Simulation summary

Task: estimate the PET-OMAD-S (machine-learned potential) result for monoclinic ordered In<sub>0.25</sub>Ga<sub>0.25</sub>Al<sub>0.5</sub>N (Pm).
Answer: volume per atom 11.8 Å3/atom

Task: estimate the PBEsol result for Sr3LaTaAl3O12 (Amm2) (-1.6% uniaxial strain along [100]).
Answer: D(E) averaged from about 0.4 eV below to about 0.4 eV above E<sub>F</sub> 0.252 states/eV per atom, total energy per atom referenced to zero strain 2.551 meV/atom and uniaxial stress (+ tensile, − compressive) -4.473 GPa